Calculated properties

| Crystal | Symmetry | System | Theory | Remark | Result |
|---|---|---|---|---|---|
| gaseous AlH(NMe2) | - | name: (dimethylamido)hydridoaluminium | binary-encounter-Bethe (BEB) theory on Hartree-Fock orbitals with an ωB97M-V threshold | not checked against measurements | peak total electron-impact ionization cross section 11.5 Å²; electron energy at the peak of the ionization cross section 67 eV |
| gas-phase reaction Ir(C5Me5)(chd) → Ir(chd) + C5Me5 | - | chd: 1,3-cyclohexadiene | ωB97M-V//PBE0-D3(BJ) | not checked against measurements | bond dissociation enthalpy at 298 K 532.6 kJ/mol; Gibbs energy of reaction at 298 K and 1 bar 461 kJ/mol; Gibbs energy of reaction at 500 K and 1 bar 412 kJ/mol; Gibbs energy of reaction at 700 K and 1 bar 364 kJ/mol |
| adsorbate-free Si₀.₅Ge₀.₅(100) with p(2×2) dimer buckling | - | recoil ejection of Si from the surface, kick 25° from the outward normal at a random open azimuth to the Si atom, which has 3 Si-Ge bonds to the surface and lies 0.88 Å below the highest atom, 1.22 nm² cell at 0 K, one trajectory after a recoil of 6.818 eV | r2SCAN molecular dynamics | - | force pulling the Si back (at 9.34 fs) 1.92 eV/Å; force pulling the Si back (at 18.02 fs) 1.54 eV/Å; force pulling the Si back (at 27.41 fs) 1.86 eV/Å; force pulling the Si back (at 37.96 fs) 2.36 eV/Å; force pulling the Si back (at 50.81 fs) 1.74 eV/Å; force pulling the Si back (at 69.84 fs) 0.86 eV/Å |
| Ge(100)-(2×1):OH,H with one OH and one H per dimer and the OH groups aligned along one side of the row | - | reaction O-H* + Hf(NEtMe)4 → O-Hf(NEtMe)3* + HNEtMe (first ligand exchange), 1.28 nm² surface cell | RPBE//r2SCAN+rVV10 | not checked against measurements | reaction energy (from the separated reactants to the separated products) -0.81 eV; reaction energy (from the separated reactants to the separated products, at the best site found) -0.66 eV; reaction energy (from the separated reactants to the adsorbed products, before desorption) 0.23 eV; desorption energy of the gaseous product -1.03 eV |
| beta-silicon nitride | - | defect pair of silicon on the nitrogen site and a nitrogen-site vacancy, at N sites with 3 Si neighbors (average 1.73 Å) and 3 Si neighbors (average 1.74 Å), spin moment 0 μB in the +2 charge state and 1 μB in the +1 charge state, with the +2 charge state in a metastable structure | DD-r2SCAN | such values missed their lab check | vertical emission energy if radiative (electron capture at charge +2) 3.83 eV; vertical photoionization energy (electron release from charge +1) 6.05 eV; vertical emission energy if radiative (hole capture at charge +1) 0.90 eV; vertical photoionization energy (hole release from charge +2) 3.12 eV |
| InGaZnO4 | P2/m | Li on Zn's site next to a vacancy of O, with its cations ordered, on the O site with 3 In + 1 Zn neighbours at a mean 2.12 Å, net spin 0 μB at charge +1 and 1 μB at charge 0, in a metastable form at charge +1 | DD-r2SCAN | one charge is never the lowest (negative U); from an extrapolated curve; such values missed their lab check | relaxation energy (charge 0, from the geometry of charge +1) 0.92 eV; Huang Rhys factor (charge 0, from the geometry of charge +1) 36 |
| splitting of chemisorbed CH₃C(O)CHCC into adsorbed CH₂C(O)CHCC and a hydrogen adatom on Si-terminated CoSi₂(111) | - | - | harmonic transition-state theory on rev-vdW-DF2 | this method missed its lab check on barriers; the surface itself rearranges | log10 of the forward rate constant in s⁻¹ (200 °C) 0.0; log10 of the forward rate constant in s⁻¹ (300 °C) 2.1; log10 of the forward rate constant in s⁻¹ (400 °C) 3.7 |
| amorphous Ta2O5 with 4.7 OH per nm² | - | inhibitor layer of (dimethylamino)trimethylsilane (bound by SiMe3(NMe2) + H* → SiC3H9* + C2H7N), 1.27 nm² cell, 0.8 molecules per nm² | r2SCAN+rVV10 | one patch of a glass that a learned potential made; the slab has a lower form | mean length of the Si-O bonds to the surface 1.68 Å; mean Bader charge of a molecule's largest adsorbed fragment 0.87 e; change in the cell's dipole moment from the uninhibited surface (positive if its positive end points outward) 0.07 e Å |
| gas-phase CH₂F⁺ formation via e⁻ + CH₂FCF₂ → CF₂ + CH₂F⁺ + 2e⁻ | - | parent molecule: 1,1,2-trifluoroethyl radical | r2SCAN-D4//ωB97X-D3(BJ) | not checked against measurements | thermochemical threshold energy at 0 K 11.82 eV |
| rhodium silicide | P2₁3 | off-center O on the Rh site | r2SCAN + defect scattering theory | not checked against measurements; only the initial slope, as a whole at.% may add far less | residual resistivity in the dilute limit 388 μΩ cm per at.% |
| α-alumina | R3̄c | germanium-for-aluminum substitution, defect charge of -1 | r²SCAN | - | distance from Ge to O (the 3 nearest O) 2.07 Å; stretching force constant between Ge and O (the 3 nearest O) 3.8 eV/Å²; distance from Ge to O (the 4th to 6th nearest O) 2.29 Å; stretching force constant between Ge and O (the 4th to 6th nearest O) 0.8 eV/Å² |
| an isolated pair of neutral Al and Ta atoms | - | lowest electronic state found, relative to the separate atoms | scalar-relativistic LDA | not checked against measurements; lacks spin-orbit coupling, which matters here | interaction energy (0.9 Å apart) 172.2 eV; interaction energy (1 Å apart) 111.6 eV; interaction energy (1.1 Å apart) 71.34 eV; interaction energy (1.2 Å apart) 45.73 eV; interaction energy (1.3 Å apart) 29.47 eV; interaction energy (1.4 Å apart) 18.89 eV |
| rocksalt-structured AlN with 8.33% of its cation sites taken by Zn and 4.17% by Ta | - | unstressed, disorder represented by a single Al₄₂Zn₄Ta₂N₄₈ quasirandom cell | GGA-PBEsol | not checked against measurements | lattice constant a 4.095 Å |
| O vacancy decorated with 2 F atoms near the amorphous HfO₂/amorphous InGa₃Zn₂O₈ interface | - | d_int = 0.1 Å (in a-HfO₂, from interface #2) | r²SCAN | one site in one model; not checked against measurements | binding energy (positive if bound) relative to 2 free F atoms (charge 0 before and after) 10.45 eV |
| BH₂Cl on Co(0001) | - | - | r2SCAN+rVV10//rev-vdW-DF2 | the same calculation in rev-vdW-DF2 missed its lab check | adsorption energy (negative if bound) -2.19 eV; formation energy (against BH3(g), HCl(g) and H2(g)) -3.14 eV |
| (101) surface of α-cristobalite SiO₂ with a single-silanol density of 4.9 nm⁻² | - | N atom (in C16H36MgN4; bonded to 2 C and Mg; one of 2 alike) of reacted bis(N,N'-diisopropylacetamidinato)magnesium (turned into C16H36MgN4 (with H2 from the slab, on O)), adsorption density 0.61 nm⁻² | HSE06 ΔSCF on r2SCAN+rVV10 geometries | not checked against measurements; other products may be lower | core-level N 1s binding-energy shift (relative to N bonded to 2 C and Mg in gaseous Mg(iPr-amd)2) 1.55 eV |
| gaseous Y(NH2)3⁺ | - | doublet, cation of: triamidoyttrium | ωB97X-D3(BJ) | - | zero-point energy 1.986 eV |
| the aqueous equilibrium [Sn(H2O)5]²⁺ + C6H5N3 ⇌ [Sn(C6H5N3)(H2O)3]²⁺ + 2 H2O | - | ligand, in any protonation state: benzotriazole | DLPNO-CCSD(T)/CBS//B3LYP-D4 plus ωB97M-V/SMD solvation with no outer waters | the same calculation in ωB97M-V/SMD missed its lab check; the method's mean absolute error on like measurements is 9.5 log units | log10 of the binding constant at 25 °C 0.7 |
| gaseous ZnEt(SH) | - | name: ethyl(sulfanyl)zinc | ωB97X-D3(BJ) | - | Hirshfeld charge on the Zn atom 0.47 e; Hirshfeld charge on the ethyl ligand -0.21 e; Hirshfeld charge on the sulfanyl ligand -0.27 e |
| Si(111), with one F on each top Si atom | - | etch step F2(g) → F (on a further Si) + F (on its neighbour Si and a further Si), with the surface's Si-Si parted (the first reaction of F2 near the Si-Si back bond of (*Si)2SiF2; once the site has reacted with 1 F2), 1.15 nm² cell | HSE06-D3(BJ)//r2SCAN+rVV10 | r2SCAN+rVV10 missed its lab check on barriers; a lower path may exist; an adsorbed atom starts beneath the surface; another bond may react more easily | activation barrier (from the adsorbed state) 0.37 eV; transition-state energy (relative to the separated reactants) 0.33 eV; reverse barrier 5.66 eV; overall barrier (largest rise from any state to a later one) 0.37 eV |
| amorphous WO3 with 4.1 OH per nm² (a model of tungsten's native oxide) | - | reaction Mo(CO)6 → Mo(CO)5* + CO, 1.46 nm² cell, gas at 10 Pa | transition-state theory on optB88-vdW//r2SCAN+rVV10 | r2SCAN+rVV10 missed its lab check on sticking probabilities; an approximate top, which may be no true saddle; one patch of a glass that a learned potential made | log10 of the net rate per site in s⁻¹, ignoring competing reactions (150 °C) -6.1; log10 of the net rate per site in s⁻¹, ignoring competing reactions (250 °C) -4.9; log10 of the net rate per site in s⁻¹, ignoring competing reactions (350 °C) -4.1; log10 of the net rate per site in s⁻¹, ignoring competing reactions (450 °C) -3.4 |
| clean (111) surface of copper | - | reaction C6H4N3* + H2O → benzotriazole + OH* at a full inhibitor layer of benzotriazole (bound by benzotriazole → C6H4N3* + ½ H2; 4.7 per nm²), supercell area 1.48 nm², p_gas = 10 Pa | transition-state theory on rev-vdW-DF2//r2SCAN+rVV10 | r2SCAN+rVV10 missed its lab check on layers' densities and losses | log10 of the reaction probability per collision (250 °C) -5.4 |
| bare TiN(100) surface | - | reaction [C4H7O]* + MoF6 → F* + [C4H7O]MoF5* at a full inhibitor layer of butanal (bound by butanal → C4H7O* + ½ H2; 5.6 per nm²), supercell area 1.78 nm², p_gas = 10 Pa | transition-state theory on r2SCAN+rVV10 | not checked against measurements; from a constrained structure, not a true saddle; the adsorbed precursor is ionized, so this holds only at about one per cell; the top may be a constrained point on the way into the layer; with estimated vibrations | log10 of the prefactor of the reaction from the adsorbed state in s⁻¹ (400 °C) 12.2; log10 of the rate constant of the reaction from the adsorbed state in s⁻¹ (400 °C) 3.6 |
| bixbyite indium oxide | - | oxygen interstitial, total spin moment of 0 μB in the +2 charge state and 1 μB in the +1 charge state, with a metastable structure in the +2 charge state | HISS | a lower electronic state was found; one vibration describes it poorly; the host also self-traps holes; such barriers missed their lab check, and real ones can be far lower | classical capture barrier from the configuration-coordinate curves (hole capture at charge +1) 0.94 eV |
| iridium | Fm3̄m | crystal surface cut parallel to the (7 1̄ 1) plane, unreconstructed (100) vicinal | LDA on rescaled PBEsol geometries | not checked against measurements | work function 5.79 eV |
| amorphous phase of In-Ga-Zn-O with 10:1:1 cation stoichiometry | - | O atom (bonded to 3 In; 1.75 Å from the defect) at an O vacancy (charge +2; the missing O was bonded to 3 In; nearest metals In at 1.7 Å, In at 2.3 Å, In at 2.4 Å, In at 3.1 Å and In at 3.3 Å) | r²SCAN | such values missed their lab check; a learned potential made the glass; includes a lasting rearrangement of the glass | quadrupole coupling C_Q of ¹⁷O 5.11 MHz; field-gradient asymmetry η 0.49 |
| near-interface oxygen vacancy in a-SiO₂/a-InGaZnO₄ | - | site in the amorphous InGaZnO₄ film, 2.2 Å off interface 1, bonds to 1 gallium, 1 indium and 1 zinc | HSE | one site in one model | net spin moment (charge state +2) 0.00 μB; shortest distance across the vacancy, Zn-In (charge state +2) 3.42 Å |
| wz-GaN with a cation-site La concentration of 41.7% | - | unstressed, disorder represented by a single Ga₂₈La₂₀N₄₈ quasirandom cell | HSE06 on r2SCAN+rVV10 geometries | this method missed its lab check | calculated band gap (counting any defect levels) 2.04 eV |
| removal of one fluorine atom from an isolated IrFCl₃ molecule to leave IrCl₃ | - | - | r2SCAN-D4//ωB97X-D3(BJ) | not checked against measurements | bond dissociation energy at 0 K 3.58 eV |
| adsorbed GeH₄ on an unsupported MoS₂ monolayer | - | 0.72 intact molecules per nm² | rev-vdW-DF2//r2SCAN+rVV10 | not checked against measurements | adsorption energy (negative if bound) -0.19 eV |
| clean (110) surface of molybdenum | - | Mo(CO)6 adsorbed, 1.12 nm² supercell | transition-state theory on r2SCAN+rVV10 | the adsorbed molecule has a nearly broken bond | Arrhenius activation energy of molecular desorption (250 °C) 5.39 eV; log10 of the prefactor of molecular desorption in s⁻¹ (250 °C) 20.0; log10 of the rate constant of molecular desorption in s⁻¹ (150 °C) -44.3; log10 of the rate constant of molecular desorption in s⁻¹ (250 °C) -32.0; log10 of the rate constant of molecular desorption in s⁻¹ (350 °C) -23.7; log10 of the rate constant of molecular desorption in s⁻¹ (450 °C) -17.7 |
| H substitutional at the S site of freestanding single-layer 1T-ZrS₂ | - | - | dielectric-dependent range-separated hybrid r2SCAN | - | most stable charge with Fermi level in mid gap 1 e; highest stable charge 1 e; lowest stable charge 0.00 e |